Q: What does LAK on r2SCAN geometries give for rutile GeO2 (P42/mnm) doped with Zr on 4.17% of the Ge sites (1.5×10²¹ cm⁻³) (neutral dopants in a periodic supercell, undoped r2SCAN lattice parameters, without SOC) (remark: not checked against measurements)?
A: The energy shift of the top of the valence band on doping, with the cores of the host atoms lined up is -0.010 eV, the unfolded spectral weight of the valence band maximum is 98 %, the fraction of the valence band edge state on zirconium is 0.1 %, the doping-induced conduction band edge shift (aligned at the host cores) is 0.230 eV, the unfolded spectral weight of the conduction band minimum is 92 % and the proportion of the CBM wavefunction residing on Zr is 0.4 %.

Q: What does harmonic transition-state theory on rev-vdW-DF2 give for HCOOH* dissociation to CHOH* + O* on CO/Ir(111) with 7.8 CO species/nm² (1.03 nm² surface supercell) (remark: this method missed its lab check on clean surfaces' barriers; the barrier may be too high, as the path starts above the reactants' lowest state; the layer rearranges into a higher form than its reference, and a lower one may exist)?
A: The log10 k_fwd (s⁻¹) at 200 °C is -3.2, the log10 k_fwd (s⁻¹) at 300 °C is -0.5, the log10 k_fwd (s⁻¹) at 400 °C is 1.4 and the log10 of the probability of reaction per impinging gas molecule at 300 °C, provided the layer does not block it is -13.5.

Task: estimate the PBEsol ΔSCF on r2SCAN+rVV10 geometries result for a C atom (in C7H10NZr; bonded to 2 H, N and Zr) of the adsorbed product of the step O-Zr(C5H5)(NMe2)2* → O-Zr(C5H5)(NMeCH2)* + HNMe2 (earlier: ZrCp(NMe2)3 binds at O-H and loses NMe2 as HNMe2) on hydroxylated m-ZrO2(-111) at a bridging OH coverage of 4.5 nm⁻² (adsorbate coverage of 0.75 per nm²) (remark: not checked against measurements; the product may have lower forms).
Answer: C 1s CLS w.r.t. C coordinated to 3 H and 1 N in the free CpZr(NMe2)3 molecule -2.65 eV

Task: estimate the LDA on rescaled PBEsol geometries result for the open step edge parallel to [11-2] between (111) terraces of nickel (Fm-3m) (1 ML high, unreconstructed) (remark: the same calculation in r2SCAN+rVV10 missed its lab check).
Answer: ratio of this step's formation energy per length to that of the close-packed B-type step with a triangular microfacet 1.18 and step formation energy β per unit length extrapolated to infinite terrace width from 4.9–12.2 Å wide terraces 214.0 meV/Å